| Formula | System | Theory | Remark | Mean effective co-ordination number of lanthanum | Mean La bond distance [angstrom] | avg. La partial charge (Bader) [e] | La–La NN distance [angstrom] | Shortest La–V_O distance [angstrom] | Change in bond vectors far from the dopant atoms (mean) [angstrom] |
|---|---|---|---|---|---|---|---|---|---|
| free-standing (111) slab of monoclinic (P21/c) HfO2 with 6 cation layers | La-doped in the first subsurface cation layer, 2 La on Hf sites and 1 oxygen vacancy per 49 Å², unpassivated | r²SCAN+rVV10 | not checked against measurements | 6.55 | 2.433 | 2.15 | 3.58 | 1.59 | 0.05 |